First-principles data

hexagonal C2 Ge1 Ti3 in P6$_{3}$/mmc, hexagonal, zirconium substituting for titanium (Zr$_{\mathrm{Ti}}$) (6-fold site), 1 in every 24 substituted by PBEsol => ΔE$_{sub}$ 0.55 eV
monoclinic S1 Se7 W4 in Pm, monoclinic, iodine substituting for selenium (I$_{\mathrm{Se}}$) (site 2 of 7), 1 in every 14 substituted by r2SCAN+rVV10 (remark: doubtful: it includes the strain energy of another functional's geometry) => ΔE$_{sub}$ 1.99 eV